DFT results

r²SCAN+rVV10 gives wurtzite-type Al0.75Sc0.25N substituted with zinc on 12.5% of the cation sites and compensating nitrogen vacancies on 4.17% of the nitrogen sites (σ = 0, single SQS configuration, Al30Sc12Zn6N46) a mean Z*⊥(Al), perpendicular to c of 2.59 e, a mean Z*33 of Al (3 ∥ c) of 2.71 e, a mean Z*⊥(Zn), perpendicular to c of 1.67 e, a mean Z*33 of Zn (3 ∥ c) of 2.01 e, a mean Z*⊥(Sc), perpendicular to c of 3.00 e and a mean Z*33 of Sc (3 ∥ c) of 3.33 e.

r²SCAN+rVV10 gives wurtzite AlN with In on 25% of the cation sites, with the dopants filling whole columns along c (stress-free, Al36In12N48 cell) a mean Z*⊥(Al), perpendicular to c of 2.58 e, a mean Z*33 of Al (3 ∥ c) of 2.64 e, a mean Z*⊥(In), perpendicular to c of 2.66 e, a mean Z*33 of In (3 ∥ c) of 3.04 e, a mean Z*⊥(N), perpendicular to c of -2.60 e and a mean Z*33 of N (3 ∥ c) of -2.74 e.

r²SCAN+rVV10 predicts that wurtzite Al0.75Sc0.25N with Mg on 2.08% of the cation sites and Hf on 2.08% of the cation sites (stress-free, one quasi-random Al34Sc12HfMgN48 cell) has a mean Z*⊥(Al), perpendicular to c of 2.61 e, a mean Z*33 of Al (3 ∥ c) of 2.72 e, a mean Z*⊥(Sc), perpendicular to c of 2.99 e, a mean Z*33 of Sc (3 ∥ c) of 3.27 e, a mean Z*⊥(Mg), perpendicular to c of 1.89 e and a mean Z*33 of Mg (3 ∥ c) of 1.92 e.

r²SCAN+rVV10 predicts that wurtzite AlN with La on 33.3% of the cation sites (stress-free, one quasi-random Al32La16N48 cell) has a mean Z*⊥(Al), perpendicular to c of 2.64 e, a mean Z*33 of Al (3 ∥ c) of 2.75 e, a mean Z*⊥(La), perpendicular to c of 3.86 e, a mean Z*33 of La (3 ∥ c) of 3.92 e, a mean Z*⊥(N), perpendicular to c of -3.05 e and a mean Z*33 of N (3 ∥ c) of -3.14 e.

r²SCAN+rVV10 gives wurtzite-structure Al0.75Sc0.25N with 12.5% of its cation sites occupied by La (σ = 0, single SQS configuration, Al30Sc12La6N48) a mean Z*⊥(Al), perpendicular to c of 2.65 e, a mean Z*33 of Al (3 ∥ c) of 2.77 e, a mean Z*⊥(La), perpendicular to c of 3.79 e, a mean Z*33 of La (3 ∥ c) of 3.91 e, a mean Z*⊥(Sc), perpendicular to c of 3.10 e and a mean Z*33 of Sc (3 ∥ c) of 3.35 e.

r²SCAN+rVV10 gives wurtzite-structure AlN with 4.17% of its cation sites occupied by B ((0001) film, εxx = εyy = 0%, single SQS cell (Al46B2N48)) a mean Z*⊥(Al), perpendicular to c of 2.53 e, a mean Z*33 of Al (3 ∥ c) of 2.69 e, a mean Z*⊥(B), perpendicular to c of 2.39 e, a mean Z*33 of B (3 ∥ c) of 2.33 e, a mean Z*⊥(N), perpendicular to c of -2.52 e and a mean Z*33 of N (3 ∥ c) of -2.68 e.

r²SCAN+rVV10 gives polar orthorhombic (Pca21) ZrO2 with Al on 6.25% of the cation sites and compensating vacancies on 1.56% of the O sites ((001) film, εxx = εyy = +2%, single SQS cell (Zr30Al2O63)) (remark: the polar phase is strongly distorted) an average dynamical charge of Al, Born (transverse) of 3.35 e, an average dynamical charge of Zr, Born (transverse) of 5.32 e and an average dynamical charge of O, Born (transverse) of -2.64 e.

r²SCAN+rVV10 predicts that wurtzite AlN with 16.7% Ca and 16.7% Zr on the cation sublattice ((0001) film, εxx = εyy = -3%, single SQS cell (Al32Ca8Zr8N48)) has a mean Z*⊥(Al), perpendicular to c of 2.62 e, a mean Z*33 of Al (3 ∥ c) of 2.73 e, a mean Z*⊥(Ca), perpendicular to c of 2.23 e, a mean Z*33 of Ca (3 ∥ c) of 2.23 e, a mean Z*⊥(Zr), perpendicular to c of 3.85 e and a mean Z*33 of Zr (3 ∥ c) of 3.96 e.

r²SCAN+rVV10 predicts that wurtzite-structure Al0.83Sc0.17N with 12.5% of its cation sites occupied by Lu (σ = 0, single SQS configuration, Al34Sc8Lu6N48) has a mean Z*⊥(Al), perpendicular to c of 2.62 e, a mean Z*33 of Al (3 ∥ c) of 2.75 e, a mean Z*⊥(Lu), perpendicular to c of 2.76 e, a mean Z*33 of Lu (3 ∥ c) of 3.14 e, a mean Z*⊥(Sc), perpendicular to c of 3.04 e and a mean Z*33 of Sc (3 ∥ c) of 3.29 e.

r²SCAN+rVV10 gives wurtzite-structure AlN with 4.17% of its cation sites occupied by In (σ = 0, single SQS configuration, Al46In2N48) a mean Z*⊥(Al), perpendicular to c of 2.54 e, a mean Z*33 of Al (3 ∥ c) of 2.69 e, a mean Z*⊥(In), perpendicular to c of 2.60 e, a mean Z*33 of In (3 ∥ c) of 2.81 e, a mean Z*⊥(N), perpendicular to c of -2.54 e and a mean Z*33 of N (3 ∥ c) of -2.69 e.

r²SCAN+rVV10 gives wurtzite-structure AlN with 16.7% of its cation sites occupied by Y ((0001) film, εxx = εyy = -1%, single SQS cell (Al40Y8N48)) a mean Z*⊥(Al), perpendicular to c of 2.57 e, a mean Z*33 of Al (3 ∥ c) of 2.69 e, a mean Z*⊥(Y), perpendicular to c of 3.24 e, a mean Z*33 of Y (3 ∥ c) of 3.39 e, a mean Z*⊥(N), perpendicular to c of -2.68 e and a mean Z*33 of N (3 ∥ c) of -2.81 e.

r²SCAN+rVV10 predicts that (Al, V) co-doped monoclinic HfO2 (P21/c) with 6.25% Al and 6.25% V on the cation sites (σ = 0, single SQS configuration, Hf28Al2V2O64) has an average dynamical charge of Al, Born (transverse) of 3.38 e, an average dynamical charge of Hf, Born (transverse) of 5.18 e, an average dynamical charge of V, Born (transverse) of 5.60 e and an average dynamical charge of O, Born (transverse) of -2.55 e.

r²SCAN+rVV10 gives monoclinic (P21/c) ZrO2 with Al on 12.5% of the cation sites, Si on 6.25% of the cation sites and compensating vacancies on 3.12% of the O sites (stress-free, one quasi-random Zr26Al4Si2O62 cell) an average dynamical charge of Al, Born (transverse) of 3.28 e, an average dynamical charge of Zr, Born (transverse) of 5.16 e, an average dynamical charge of Si, Born (transverse) of 4.09 e and an average dynamical charge of O, Born (transverse) of -2.51 e.

r²SCAN+rVV10 predicts that tetragonal (P42/nmc) HfO2 co-doped with 6.25 at.% Al and 6.25 at.% Ta (cation basis) (Hf28Al2Ta2O64 SQS supercell, one configuration, matched to the polar phase's (001) plane at 0% biaxial strain, own lowest-energy orientation) (remark: the tetragonal cell is distorted, and is tetragonal only on average) has an average dynamical charge of Al, Born (transverse) of 3.23 e, an average dynamical charge of Hf, Born (transverse) of 5.15 e, an average dynamical charge of Ta, Born (transverse) of 6.08 e and an average dynamical charge of O, Born (transverse) of -2.54 e.

r²SCAN+rVV10 predicts that wurtzite-structure Al0.75Sc0.25N with 8.33% of its cation sites occupied by Ga ((0001) film, εxx = εyy = -2%, single SQS cell (Al32Sc12Ga4N48)) has a mean Z*⊥(Al), perpendicular to c of 2.60 e, a mean Z*33 of Al (3 ∥ c) of 2.71 e, a mean Z*⊥(Ga), perpendicular to c of 2.62 e, a mean Z*33 of Ga (3 ∥ c) of 2.72 e, a mean Z*⊥(Sc), perpendicular to c of 3.03 e and a mean Z*33 of Sc (3 ∥ c) of 3.18 e.

r²SCAN+rVV10 gives wurtzite AlN with 4.17% Ca and 2.08% V on the cation sublattice (σ = 0, single SQS configuration, Al45Ca2VN48) a mean Z*⊥(Al), perpendicular to c of 2.56 e, a mean Z*33 of Al (3 ∥ c) of 2.71 e, a mean Z*⊥(Ca), perpendicular to c of 2.16 e, a mean Z*33 of Ca (3 ∥ c) of 2.23 e, a mean Z*⊥(V), perpendicular to c of 3.02 e and a mean Z*33 of V (3 ∥ c) of 3.65 e.

r²SCAN+rVV10 predicts that (Al, V) co-doped monoclinic ZrO2 (P21/c) with 6.25% Al and 6.25% V on the cation sites (σ = 0, single SQS configuration, Zr28Al2V2O64) has an average dynamical charge of Al, Born (transverse) of 3.40 e, an average dynamical charge of Zr, Born (transverse) of 5.32 e, an average dynamical charge of V, Born (transverse) of 5.60 e and an average dynamical charge of O, Born (transverse) of -2.61 e.

r²SCAN+rVV10 gives wurtzite AlN with 8.33% Ti on the cation sublattice and 8.33% C on the anion sublattice (σ = 0, single SQS configuration, Al44Ti4C4N44) a mean Z*⊥(Al), perpendicular to c of 2.60 e, a mean Z*33 of Al (3 ∥ c) of 2.76 e, a mean Z*⊥(Ti), perpendicular to c of 2.84 e, a mean Z*33 of Ti (3 ∥ c) of 3.40 e, a mean Z*⊥(N), perpendicular to c of -2.63 e and a mean Z*33 of N (3 ∥ c) of -2.78 e.

r²SCAN+rVV10 gives monoclinic (P21/c) Hf0.5Zr0.5O2 with Al on 3.12% of the cation sites, Y on 3.12% of the cation sites and compensating vacancies on 1.56% of the O sites (stress-free, one quasi-random Hf15Zr15AlYO63 cell) an average dynamical charge of Al, Born (transverse) of 3.35 e, an average dynamical charge of Hf, Born (transverse) of 5.14 e, an average dynamical charge of Zr, Born (transverse) of 5.22 e, an average dynamical charge of Y, Born (transverse) of 3.95 e and an average dynamical charge of O, Born (transverse) of -2.58 e.

r²SCAN+rVV10 predicts that wurtzite AlN with 16.7% Ca and 16.7% Hf on the cation sublattice ((0001) film, εxx = εyy = +3%, single SQS cell (Al32Ca8Hf8N48)) has a mean Z*⊥(Al), perpendicular to c of 2.65 e, a mean Z*33 of Al (3 ∥ c) of 2.79 e, a mean Z*⊥(Ca), perpendicular to c of 2.12 e, a mean Z*33 of Ca (3 ∥ c) of 2.26 e, a mean Z*⊥(Hf), perpendicular to c of 3.49 e and a mean Z*33 of Hf (3 ∥ c) of 4.05 e.

r²SCAN+rVV10 predicts that wurtzite-structure Al0.75Sc0.25N with 8.33% of its cation sites occupied by B ((0001) film, εxx = εyy = -3%, single SQS cell (Al32Sc12B4N48)) has a mean Z*⊥(Al), perpendicular to c of 2.60 e, a mean Z*33 of Al (3 ∥ c) of 2.74 e, a mean Z*⊥(B), perpendicular to c of 2.21 e, a mean Z*33 of B (3 ∥ c) of 2.71 e, a mean Z*⊥(Sc), perpendicular to c of 3.11 e and a mean Z*33 of Sc (3 ∥ c) of 3.18 e.

r²SCAN+rVV10 gives wurtzite AlN with Be on 12.5% of the cation sites and compensating vacancies on 4.17% of the N sites (stress-free, one quasi-random Al42Be6N46 cell) a mean Z*⊥(Al), perpendicular to c of 2.50 e, a mean Z*33 of Al (3 ∥ c) of 2.65 e, a mean Z*⊥(Be), perpendicular to c of 1.60 e, a mean Z*33 of Be (3 ∥ c) of 1.69 e, a mean Z*⊥(N), perpendicular to c of -2.49 e and a mean Z*33 of N (3 ∥ c) of -2.64 e.

r²SCAN+rVV10 gives wurtzite-structure AlN with 33.3% of its cation sites occupied by Gd ((0001) film, εxx = εyy = +1%, single SQS cell (Al32Gd16N48)) a mean Z*⊥(Al), perpendicular to c of 2.65 e, a mean Z*33 of Al (3 ∥ c) of 2.75 e, a mean Z*⊥(Gd), perpendicular to c of 3.19 e, a mean Z*33 of Gd (3 ∥ c) of 3.40 e, a mean Z*⊥(N), perpendicular to c of -2.83 e and a mean Z*33 of N (3 ∥ c) of -2.96 e.

r²SCAN+rVV10 gives polar orthorhombic (Pca21) HfO2 with Al on 6.25% of the cation sites, compensating vacancies on 1.56% of the O sites and uncompensated vacancies on 3.12% of the O sites (stress-free, one quasi-random Hf30Al2O61 cell) an average dynamical charge of Al, Born (transverse) of 3.35 e, an average dynamical charge of Hf, Born (transverse) of 5.05 e and an average dynamical charge of O, Born (transverse) of -2.59 e.